According to ωB97M-V//r2SCAN+rVV10, BuPO3H2 adsorbed on Si(100)-(2×1), with one Cl on each dimer atom (coverage 0.42 per nm², reacted: 1 of its O on 1 Si, Cl came loose from the slab, and in the surface 1 Si-Cl bond opened) (remark: not checked against measurements; other products may be lower) has an adsorption energy with surface reaction, referenced to the gas-phase molecule (exothermic negative) of -1.09 eV.
According to r2SCAN+rVV10, InMe3 adsorbed on amorphous SiO2 with 4.1 Si-CH3 per nm² (coverage 0.69 per nm², reacted: split into InC2H6 (on O) and CH3 (on Si), 1 In-C bond opened) (remark: not checked against measurements; one small patch, and a learned potential made the glass; other products may be lower) has an adsorption energy with surface reaction, referenced to the gas-phase molecule (exothermic negative) of -1.66 eV.
According to HSE06-D3//r2SCAN+rVV10, SiHCl3 adsorbed on bare α-Al2O3(0001) (coverage 0.73 per nm², reacted: split into SiHCl2 (on Al and O) and Cl (on Al), 1 Si-Cl bond opened) (remark: not checked against measurements; other products may be lower) has an adsorption energy with surface reaction, referenced to the gas-phase molecule (exothermic negative) of -2.18 eV.